{"compound": "GaHfW", "space_group": "Imma", "method": "r2SCAN+SOC", "N(E) within ~0.2 eV of EF [states/eV per atom]": 0.637}